Compound & System & Functional & Remark & Nuclear quadrupole coupling constant C_Q of ¹⁷O [MHz] & Asymmetry parameter of the nuclear quadrupole interaction \\
\hline
amorphous InGaZnO4 (cooled at 270 K/ps) & O atom (bonded to 1 In and 3 Zn; 3.10 Å from the defect) at an O vacancy (charge +2; the missing O was bonded to 1 In, 1 Ga and 1 Zn; nearest metals In at 2.6 Å, Zn at 2.7 Å, Zn at 2.8 Å, Ga at 2.9 Å and In at 3.1 Å) & DFT (r2SCAN) & such values missed their lab check; a learned potential made the glass; includes a lasting rearrangement of the glass & -2.46 & 0.87 \\